Simulation summary

| compound | system | method | Q_Bader(Gd), q = 0 [e] |
|---|---|---|---|
| monoclinic As2Te3 | Gd-on-As substitution, Wyckoff position 4i, 3-fold coordinated by Te, average bond length 2.67 Å | r²SCAN+rVV10 | 1.66 |